Simulation summary

Formula & Space group & System & Method & Remark & Result \\
\hline
Nb$_{2}$Mn$_{3}$Al & P6$_{3}$/mmc, #194 & (10-12) surface & r2SCAN meta-GGA & - & E$_{surf}$ 2.44 J m⁻² \\
ThRu$_{2}$B$_{2}$ & Fddd, #70 & (111) surface & r2SCAN meta-GGA & on (111), O next to Th, H to Ru & DFT-r2SCAN energy of side-by-side H$_{2}$O dissociation products -2.69 eV \\
ZnBe$_{3}$Te$_{4}$ & P-43m, #215 & - & r2SCAN+rVV10 & - & volumetric mass density 5.24 g/cc; energy relative to the most stable decomposition products 16 meV/atom; E$_{coh}$ per atom 3.37 eV per atom \\
Ca$_{4}$SiN$_{4}$ & P2$_{1}$/c, #14 & - & HSE06 hybrid DFT & - & calculated minimum vertical gap between the valence and conduction bands 2.46 eV \\